First-principles data

- Al-site Ir at the [1-10] symmetric tilt Σ3 (111) grain boundary in CsCl-type IrAl, one antisite atom per 0.62 nm²: DFT (r2SCAN) (remark: not checked against measurements; the antisite atom relaxes over 1 Å off that site) segregation energy at the most stable site, relative to a substitutional site in bulk IrAl (negative = favorable segregation) -1.79 eV